DFT results

Q: What does r²SCAN+U give for TiVO4 (P-1, No. 2)?
A: The largest atomic moment is 0.76 μB, the magnetisation is 0.19 T and the lead of parallel spins over the best other order is 1.1 meV per magnetic atom.

Q: What does r2SCAN meta-GGA give for ErNiSi (Pnma, No. 62) (remark: 4f moments left out)?
A: The magnetic moment is 0.00 μB/atom.